Computed values

## rhombohedral Te2Se (space group R3m), 1 GPa
M06-SX results
calculated band gap Eg: 0.92 eV

## monoclinic NiGe2F6 (space group C2/m)
revPBE0 results
calculated band gap Eg: 5.63 eV